Computed values

With DFT-PBEsol, we obtain for CdZn3O4 in R3m an E_form of -1.32 eV per atom.
Calculations on Ag4Al4S5O3 in P1 with DFT (r2SCAN) yield an E_form of -1.35 eV per atom.
Calculations on Ag2InBS4 in I-4 with WC yield an E_form of -0.36 eV per atom.
With vdW-DF-cx, we obtain for ZrTaAu8 in Cmmm (remark: doubtful: it includes the strain energy of another functional's geometry) an E_form of -0.16 eV per atom.
With optB86b-vdW, we obtain for PdTeSe in P2_1/m an E_form of -0.31 eV per atom.
With BEEF-vdW, we obtain for LiAg in R-3m an E_form of -0.15 eV per atom.
With RPA@PBEsol, we obtain for Mn3Ru in Pm-3m (remark: doubtful: it includes the strain energy of another functional's geometry) an E_form of 0.06 eV per atom.
Calculations on BaZnO2 (barium zincate) in Cmcm with SevenNet-0+D3(BJ) (machine-learned potential) yield an E_form of -2.12 eV per atom.
With r²SCAN+D4, we obtain for Na2HOCl in P2_1/m an E_form of -1.73 eV per atom.
Calculations on Pt2AgAu5 in I4/mmm with r²SCAN+rVV10 (remark: doubtful: it includes the strain energy of another functional's geometry) yield an E_form of 0.00 eV per atom.
When Bi2SeO5 (Aem2) is measured, the formation enthalpy is -959.49 kJ/mol (298.15 K, determinations scatter widely, none recommended, calorimetry). With DFT-PBEsol, we obtain for alpha-Bi2SeO5 in Aem2 (remark: doubtful: it includes the strain energy of another functional's geometry) an E_form of -0.98 eV per atom.
Calculations on MgInGaHfO6 in R3 with DFT (LDA) (remark: doubtful: it includes the strain energy of another functional's geometry) yield an E_form of -2.72 eV per atom.
With PET-OMAD-S (machine-learned potential), we obtain for YRu in Pm-3m an E_form of -0.22 eV per atom.
Calculations on ZnYAl4 in Immm with hybrid DFT (HSE06) (remark: doubtful: it includes the strain energy of another functional's geometry) yield an E_form of -0.23 eV per atom.
Calculations on SrWS4 in I4_1/a with vdW-DF2 yield an E_form of -1.44 eV per atom.
With PET-MAD-S 1.6 (machine-learned potential), we obtain for CdInGaTe2S2 in P1 an E_form of -0.65 eV per atom.